Calculated properties

At the r²SCAN level, Ga3Mn4Zn [Pmmm] shows an EFG V_zz (Zn) of -2.79 ×10²¹ V/m², an electric field gradient asymmetry η at the zinc nucleus of 0.13, a magnitude of C_Q(Zn) of 8.24 MHz and a highest nuclear quadrupole resonance frequency of zinc of 2.46 MHz.
At the r²SCAN level, MnFe3As4 [Pm] shows a logarithmic derivative of the magnetic moment with respect to volume of 1.74 and a B of 73.7 GPa.
At the r2SCAN+rVV10 level, La4SbTe3 [Cmmm] shows an imaginary part of the interband dielectric function at 3 eV of 5.4 and an imaginary part of the interband dielectric function at 5 eV of 9.4.
According to GW (G0W0@r2SCAN), NdRbTe2 [R-3m] (remark: 4f levels left out) has a calculated electronic band gap of 2.61 eV.
At the HSE06 level, MgMnTe4 [P21/c] shows a calculated electronic band gap of 1.11 eV.
According to r²SCAN, Al8CoRh2 [Immm] has an intraband plasma frequency of 3.65 eV, a v_F,rms of 5.34 ×10⁵ m/s, a product of resistivity and mean free path of 21.8 ×10⁻¹⁶ Ω m², an ω_p,min of 3.16 eV, a ħω_p (max) of 4.27 eV and a resistivity–mean free path product along the best axis of 17.2 ×10⁻¹⁶ Ω m².
According to r2SCAN+rVV10, H5K2N [Cm] has an electron effective mass parallel to the layers of 1.4 m_e, an electron DOS mass m_de of 2.0 m_e, an electron effective density of states (Nc) at 300 K of 7e+19 cm^-3, an energy difference between the first and second conduction bands of 1.51 eV, an effective mass of holes of 1.9 m_e and a hole effective mass parallel to the layers of 1.6 m_e.
According to r2SCAN+U, CaCu3Ga2O12Ru2 [Pn-3] has a shortest Cu–O distance of 1.94 Å, a shortest Ru–O distance of 1.95 Å, a shortest Ga–O distance of 1.97 Å and a shortest Ca–O distance of 2.60 Å.
At the r²SCAN level, InScSn [Cmcm] shows a formation energy from the elements of -0.48 eV per atom.
At the r2SCAN+rVV10 level, C8H7ClO2 [P21/c] shows a shortest H–O distance of 1.01 Å, a shortest C–H distance of 1.08 Å, a shortest C–O distance of 1.23 Å, a shortest C–C distance of 1.39 Å and a shortest C–Cl distance of 1.74 Å.
According to r²SCAN, Cu4LaSr [Pmmm] has a Sr 4d partial density of states at the Fermi level per eV per Sr atom of 0.66, a La 5d partial density of states at the Fermi level per eV per La atom of 1.39, a La 4f partial density of states at the Fermi level per eV per La atom of 0.13 and a Cu 3d partial density of states at the Fermi level per eV per Cu atom of 0.079.
According to r2SCAN+SOC, CoCr4InSe8 [F-43m] has a spin magnetization of 0.38 T.
According to r2SCAN+U+rVV10, Cl8H2MoRb [P-1] has an effective mass of electrons of 2.80 m_e.
According to r²SCAN, Cd2GeP4Sn [I-4] has an electron DOS mass m_de of 0.092 m_e, an electron effective density of states (Nc) at 300 K of 7e+17 cm^-3, an energy difference between the first and second conduction bands of 0.69 eV, an effective mass of holes of 0.42 m_e, a m_dh* of 0.50 m_e and an effective valence band density of states (300 K) of 8.8e+18 cm^-3.
At the r2SCAN+rVV10 level, As3La8PSe4 [R-3m] shows a ratio of absorption cross-section to particle volume for a small sphere suspended in water at wavelengths of 400 to 700 nm of 8.8 μm²/μm³ and a ratio of absorption cross-section to particle volume for a small sphere suspended in water at wavelengths of 700 to 1350 nm of 23 μm²/μm³.
According to r2SCAN+SOC, FrLuSe2 [R-3m] has a spin-orbit split-off energy of 0.48 eV, a spin splitting of the valence band of 0.00 meV, a valence-band spin-splitting coefficient α of 0.00 eV Å, a magnitude of the conduction-band spin splitting of 0.00 meV and a spin-splitting coefficient α_CB of 0.00 eV Å.
At the r²SCAN level, Al2Pd8Sb [C2/m] shows an EFG V_zz (Al) of 1.27 ×10²¹ V/m², an electric field gradient asymmetry η at the aluminum nucleus of 0.50, a magnitude of C_Q(Al) of 4.49 MHz, a highest nuclear quadrupole resonance frequency of aluminum of 1.29 MHz, an EFG V_zz (Sb) of -10.4 ×10²¹ V/m² and an electric field gradient asymmetry η at the antimony nucleus of 0.27.
At the r2SCAN+rVV10 level, Cu2O4Sb2ScSe2 [I4/mmm] shows an antimony 5p occupation number per atom of 1.5, a centroid of the occupied Sb 5p PDOS (E_F = 0) of -5.43 eV, an oxygen 2p occupation number per atom of 5.0, a centroid of the occupied O 2p PDOS (E_F = 0) of -5.07 eV, a selenium 4p occupation number per atom of 4.8 and a centroid of the occupied Se 4p PDOS (E_F = 0) of -3.52 eV.
According to HSE06, BiSbO4 [P21/c] has a calculated lowest direct bandgap of 3.07 eV, a calculated fundamental gap including spin–orbit effects of 2.83 eV and a calculated min. direct gap (incl. SOC) of 2.83 eV.
According to r2SCAN+rVV10, C19H16N4O [Cc] has an EFG V_zz (O) of -12.8 ×10²¹ V/m², an electric field gradient asymmetry η at the oxygen nucleus of 0.63, a magnitude of C_Q(O) of 7.94 MHz and a highest nuclear quadrupole resonance frequency of oxygen of 2.23 MHz.
At the r²SCAN level, AgGaLa [P-6m2] shows an average La Bader charge of 1.46 e, an average Ag Bader charge of -0.83 e and an average Ga Bader charge of -0.64 e.
According to r²SCAN, Al3CoGd3Si2 [P-62m] has a shortest Co–Al distance of 2.63 Å, a shortest Al–Si distance of 2.73 Å and a shortest Gd–Co distance of 2.79 Å.
According to r²SCAN, AsLaPdRhSb [P4/nmm] has an average La Bader charge of 1.62 e, an average Rh Bader charge of -0.86 e, an average Pd Bader charge of -0.41 e, an average Sb Bader charge of 0.15 e and an average As Bader charge of -0.51 e.
At the HSE06 level, Co2H6HfTh [R-3m] shows a calculated electronic band gap of 0.00 eV.
According to r2SCAN+rVV10, PRb2SbYb2 [P4mm] has a calculated electronic band gap of 0.20 eV.
At the r²SCAN level, Li2Pd(SO4)2 [P-1] shows an energy spacing of the two uppermost valence bands of 0.26 eV.
At the r²SCAN level, LaRh4Sr [F-43m] shows a formation energy from the elements of -0.51 eV per atom.
At the r²SCAN level, Ru5Sc6 [Immm] shows a DOS at the Fermi level of 0.60 per eV per atom.
According to r²SCAN, Al3La2Pd2 [C2/m] has a shortest Pd–Al distance of 2.52 Å and a shortest La–Pd distance of 3.09 Å.
According to r2SCAN+rVV10, Rb2AgYbCl6 [Fm-3m] has a mean energy of the filled ytterbium 4f states measured from the valence band edge of -1.66 eV, a chlorine 3p occupation number per atom of 5.6 and a mean energy of the filled chlorine 3p states measured from the valence band edge of -2.39 eV.
At the r²SCAN level, AlOSc3 [Cmcm] shows an average atomic basin volume of scandium from Bader analysis of 13.5 Å³, an average atomic basin volume of aluminum from Bader analysis of 32.6 Å³ and an average atomic basin volume of oxygen from Bader analysis of 12.6 Å³.
According to r2SCAN+rVV10, Se4Te [Cc] (remark: elastically unstable) has an elastic constant C11 of 17.3 GPa, an elastic constant C12 of 8.5 GPa, an elastic constant C13 of 18.1 GPa, an elastic constant C22 of 12.1 GPa, an elastic constant C23 of 13.1 GPa and an elastic constant C33 of 33.8 GPa.